Within ωB97M-V/SMD//B3LYP-D4, the third transition state in the aqueous cleavage of the Si-N bond of Si(OSiH3)(NH2)2-NHSiH3 (a cluster model of silicon oxynitride) by F⁻ (3 further explicit waters, etchant at 1 mol/L, associative path; at this point: Si-N breaks) is found to have a Si(central)–N(leaving) Wiberg index of 0.06, an IAO charge on the central Si atom of 1.89 e and an IAO atomic charge on the departing N atom of -1.04 e.

Within ωB97M-V/SMD//B3LYP-D4, the second intermediate in the aqueous cleavage of the Si-N bond of Si(NHSiH3)F2-NHSiH3 (a cluster model of silicon nitride) by HF with H3O⁺ (3 further explicit waters, etchant at 1 mol/L, its parts already together, associative path; at this point: adduct) is found to have a Si(central)–N(leaving) Wiberg index of 0.53, an IAO charge on the central Si atom of 1.94 e and an IAO atomic charge on the departing N atom of -0.96 e.

the first transition state in the aqueous cleavage of the Si-N bond of Si(NH2)2-NH in the ring Si(NH2)2NH(SiH2NH) (a cluster model of silicon nitride) by acid hydrolysis with H3O⁺ (3 further explicit waters, etchant at 1 mol/L, associative path; at this point: Si-O forms) was studied in ωB97M-V/SMD//B3LYP-D4, where its Si(central)–N(leaving) Wiberg index equals 0.75, its IAO charge on the central Si atom equals 1.74 e, its IAO atomic charge on the departing N atom equals -1.17 e and its Wiberg bond index of the forming Si–O bond equals 0.14.

Within ωB97M-V/SMD//B3LYP-D4, the first transition state in the aqueous cleavage of the Si-N bond of Si(OH)3-NH2 (a cluster model of silicon nitride) by HCl (3 further explicit waters, etchant at 1 mol/L, its parts already together, associative path; at this point: Si-Cl forms) is found to have a Si(central)–N(leaving) Wiberg index of 0.50, an IAO charge on the central Si atom of 1.82 e, an IAO atomic charge on the departing N atom of -0.78 e and a Wiberg bond index of the forming Si–Cl bond of 0.35.

the first intermediate in the aqueous cleavage of the Si-N bond of SiCl(OH)2-NHSiH3 (a cluster model of nitride with leftover Cl) by HF (3 further explicit waters, etchant at 1 mol/L, associative path; at this point: adduct) was studied in ωB97M-V/SMD//B3LYP-D4, where its Si(central)–N(leaving) Wiberg index equals 0.80, its IAO charge on the central Si atom equals 1.77 e, its IAO atomic charge on the departing N atom equals -1.18 e and its Wiberg bond index of the newly formed Si–F bond equals 0.47.

the fifth transition state in the aqueous cleavage of the Si-N bond of Si(NH2)3-NHSiH3 (a cluster model of silicon nitride) by water (helped by ethylenediamine) (3 further explicit waters, etchant at 1 mol/L, associative path; at this point: H transfer) was studied in ωB97M-V/SMD//B3LYP-D4, where its Si(central)–N(leaving) Wiberg index equals 0.44, its IAO charge on the central Si atom equals 1.71 e and its IAO atomic charge on the departing N atom equals -0.95 e.

Within ωB97M-V/SMD//B3LYP-D4, the fifth intermediate in the aqueous cleavage of the Si-N bond of Si(SiH3)(NH2)2-NHSiH3 (a cluster model of silicon-rich nitride) by HF (3 further explicit waters, etchant at 1 mol/L, associative path; at this point: adduct) is found to have a Si(central)–N(leaving) Wiberg index of 0.39, an IAO charge on the central Si atom of 1.47 e and an IAO atomic charge on the departing N atom of -0.92 e.

the fifth intermediate in the aqueous cleavage of the Si-N bond of Si(NH2)2F-NHSiH3 (a cluster model of silicon nitride) by HF2⁻ (2 further explicit waters, etchant at 1 mol/L, associative path; at this point: adduct) was studied in ωB97M-V/SMD//B3LYP-D4, where its Si(central)–N(leaving) Wiberg index equals 0.36, its IAO charge on the central Si atom equals 1.85 e and its IAO atomic charge on the departing N atom equals -0.93 e.

Within ωB97M-V/SMD//B3LYP-D4, the second transition state in the aqueous cleavage of the Si-N bond of Si(OPO(OH)2)(OH)2-NHSiH3 (a cluster model of nitride in phosphoric acid) by HF with H3O⁺ (3 further explicit waters, etchant at 1 mol/L, its parts already together, associative path; at this point: Si-N breaks) is found to have a Si(central)–N(leaving) Wiberg index of 0.16, an IAO charge on the central Si atom of 1.97 e and an IAO atomic charge on the departing N atom of -0.99 e.

the second transition state in the aqueous cleavage of the Si-N bond of Si(NHSiH3)(OH)2-NHSiH3 (a cluster model of silicon nitride) by water (3 further explicit waters, in pure water, associative path; at this point: H transfer) was studied in ωB97M-V/SMD//B3LYP-D4, where its Si(central)–N(leaving) Wiberg index equals 0.61, its IAO charge on the central Si atom equals 1.78 e and its IAO atomic charge on the departing N atom equals -1.11 e.

the third intermediate in the aqueous cleavage of the Si-N bond of Si(CH3)(NH2)2-NHSiH3 (a cluster model of SiCN) by water (helped by H3PO4) (3 further explicit waters, etchant at 1 mol/L, associative path; at this point: adduct) was studied in ωB97M-V/SMD//B3LYP-D4, where its Si(central)–N(leaving) Wiberg index equals 0.42, its IAO charge on the central Si atom equals 1.69 e, its IAO atomic charge on the departing N atom equals -0.94 e and its Wiberg bond index of the newly formed Si–O bond equals 0.81.

Within ωB97M-V/SMD//B3LYP-D4, the third intermediate in the aqueous cleavage of the Si-N bond of Si(OH)3-NH2 (a cluster model of silicon nitride) by F⁻ (3 further explicit waters, etchant at 1 mol/L, associative path; at this point: adduct) is found to have a Si(central)–N(leaving) Wiberg index of 0.37, an IAO charge on the central Si atom of 1.86 e, an IAO atomic charge on the departing N atom of -0.77 e and a Wiberg bond index of the newly formed Si–F bond of 0.49.

Within ωB97M-V/SMD//B3LYP-D4, the seventh intermediate in the aqueous cleavage of the Si-N bond of Si(NH2)F2-NHSiH3 (a cluster model of silicon nitride) by water (helped by H3PO4) (3 further explicit waters, etchant at 1 mol/L, associative path; at this point: adduct) is found to have a Si(central)–N(leaving) Wiberg index of 0.44, an IAO charge on the central Si atom of 1.88 e and an IAO atomic charge on the departing N atom of -0.92 e.

Within ωB97M-V/SMD//B3LYP-D4, the second transition state in the aqueous cleavage of the Si-N bond of Si(OH)3-NH2 (a cluster model of silicon nitride) by water (4 further explicit waters, in pure water, associative path; at this point: 2 H transfers) is found to have a Si(central)–N(leaving) Wiberg index of 0.43, an IAO charge on the central Si atom of 1.86 e and an IAO atomic charge on the departing N atom of -0.76 e.

Within ωB97M-V/SMD//B3LYP-D4, the third transition state in the aqueous cleavage of the Si-N bond of Si(NHSiH3)2(NH2)-NHSiH3 (a cluster model of silicon nitride) by F⁻ (3 further explicit waters, etchant at 1 mol/L, associative path; at this point: Si-N breaks) is found to have a Si(central)–N(leaving) Wiberg index of 0.16, an IAO charge on the central Si atom of 1.80 e and an IAO atomic charge on the departing N atom of -1.00 e.

Within ωB97M-V/SMD//B3LYP-D4, the fourth intermediate in the aqueous cleavage of the Si-N bond of SiF3-N(SiH3)2 (a cluster model of silicon nitride) by HCl (3 further explicit waters, etchant at 1 mol/L, its parts already together, associative path; at this point: adduct) is found to have a Si(central)–N(leaving) Wiberg index of 0.41, an IAO charge on the central Si atom of 1.82 e and an IAO atomic charge on the departing N atom of -1.09 e.